DFT results

| compound | symmetry | system | theory | surface formation energy [J m⁻²] |
|---|---|---|---|---|
| pyrite-type palladium pernitride (110) | Pa3̄, No. 205 | - | r²SCAN | 0.3 |
| Ni₅O₄(AsO₄)₂ (010) | C2/m, No. 12 | - | r²SCAN | 1.4 |
| MnGe (manganese monogermanide) | P6₃/mmc, No. 194 | (202̄1)-oriented surface | r²SCAN | 1.3 |
| HfP₂S₆ (111) | Fdd2, No. 43 | - | r²SCAN | 0.3 |